Computed values

According to DFT (r2SCAN), amorphous Ti30Mg28Zr23N19 (at.%) (remark: a learned potential made the glass; some cells are partly ordered) has a Kubo-Greenwood resistivity at 300 K of 224 μΩ cm.